Compound; Space group; Theory; Remark; Heat of formation [eV atom⁻¹]; measured
cubic KCuWCl6; F-43m; SevenNet-0 (machine-learned potential); -; -0.91; -
bixbyite In2O3; Ia-3; LDA; doubtful: it includes the strain energy of another functional's geometry; -1.83; formation enthalpy -930.9 kJ/mol, or -1.93 eV/atom (298 K)
hexagonal MoP; P63/mmc; rev-vdW-DF2; doubtful: it includes the strain energy of another functional's geometry; -0.63; -
trigonal HfZrTaN3; P-3m1; revPBE; doubtful: it includes the strain energy of another functional's geometry; -1.31; -
In8P3As2Sb3; Pm; GGA-PBEsol; -; -0.11; -
tetragonal BaPd2PAs; P4mm; revPBE; doubtful: it includes the strain energy of another functional's geometry; -0.73; -
ZrSi; F-43m; PBE+D2; -; 0.61; ZrSi (phase not stated): formation enthalpy -35.4 kcal/mol, or -0.768 eV/atom (298 K)
orthorhombic ordered PbZr0.5Ti0.5O3; Pmm2; GGA-PBE; -; -2.38; -